DFT results

r2SCAN run on ordered CeCoSn₀.₅Ge₀.₅H (P4mm) finished: computed Eg = 0.0 eV
HSE06 run on IrAu5 (C2/m) finished: computed Eg = 0.0 eV
HSE06 run on Gd-Co-Pb compound GdCoPb₅ (P4/mmm), (001)-plane biaxial strain: +2%, cell clamped out of plane finished: computed Eg = 0.0 eV
DD-RSH-CAM run on C₆H₁₂Se₂ (P1̄) finished: computed Eg = 4.4 eV